Simulation summary

| formula | space group | system | functional | surface energy [J/m2] |
|---|---|---|---|---|
| Sc3MgCo8 | R3m | (11-26) surface | DFT-r2SCAN | 2.05 |